Calculated properties

With PBEsol, we obtain for neutral antisite calcium on the rhodium sublattice (Ca_Rh) in B₂CaRh₂ in Fddd (30-atom host supercell, chemical potentials taken from the elemental phases) a formation energy of 4.44 eV.
Calculations on mercury at the gallium position (Hg_Ga) in Al₃GaY₂Zn₄ in P-4m2 (on 1 of 4 sublattice sites) with LDA (remark: doubtful: it includes the strain energy of another functional's geometry) yield a substitution energy of 0.29 eV.
With LDA, we obtain for a 2D form of BiGeSbTe₄ in C2/m (1 monolayer) (remark: doubtful: it includes the strain energy of another functional's geometry) a formation energy of -0.10 eV per atom.
With MACE-MPA-0 (machine-learned potential), we obtain for Ni₂PtSe₃Te₃ in R3 (remark: doubtful: it includes the strain energy of another functional's geometry) a formation energy of -0.29 eV per atom.
With PBEsol, we obtain for weberite-type CrF₇Na₂Ni a largest spin moment on one atom of 2.839 μB.
Calculations on a (110)-oriented PtRu surface in P4/nmm (7.6-Å-thick slab) with PBEsol yield a work function of 5.37 eV.
Calculations on a (010)-oriented AgK₂S₄V surface in Fddd (9.6-Å-thick slab) with r²SCAN yield a surface energy of 0.28 J/m².
With r²SCAN-L, we obtain for a 2D form of Hf₂S₂Se₄Ti in C2/m (2-layer slab) an ionization energy of 5.68 eV.